Simulation summary

GaN(0001) after 7.6 HF per nm² adsorb on a surface having three Ga–OH and one Ga–H₂O per four top-layer Ga atoms, reaction HF(g) → HF(surface, split or whole), periodic surface cell, 1.05 nm² in area / rev-vdW-DF2//r²SCAN+rVV10 (remark: not checked against measurements; a rebuilt layer, which a real surface needn't reach; the polar slab has an unscreened field; the starting surface has a lower form) / average ΔE of reaction over the coverage range from zero to the present coverage -0.92 eV / average ΔE of reaction over the coverage range from 5.7 per nm² to the present coverage -0.95 eV
initially unpassivated copper (110) surface with nitrogen adsorbed to an areal density of 11.2 atoms/nm², reaction N(g) → N(surface), periodic surface cell, 0.72 nm² in area / r²SCAN+rVV10 (remark: this method missed its lab check; a rebuilt layer, which a real surface needn't reach) / average ΔE of reaction over the coverage range from zero to the present coverage -4.28 eV
initially bare β-Si3N4(10-10), after adsorbing 6.8 HF per nm², reaction HF(g) → HF(surface, split or whole), 1.32 nm² cell / RPBE//r²SCAN+rVV10 (remark: not checked against measurements; a rebuilt layer, which a real surface needn't reach) / average ΔE of reaction over the coverage range from zero to the present coverage -2.87 eV / average ΔE of reaction over the coverage range from 4.5 per nm² to the present coverage -0.51 eV
formerly bare AlN(10-10) after exchanging 1.1 N per nm² for Br at 3 Br per N, reaction N(surface) + 3/2 Br2(g) → 3 Br(surface) + 1/2 N2(g), periodic surface cell, 0.93 nm² in area / rev-vdW-DF2//r²SCAN+rVV10 (remark: not checked against measurements) / average ΔE of reaction over the coverage range from zero to the present coverage -5.22 eV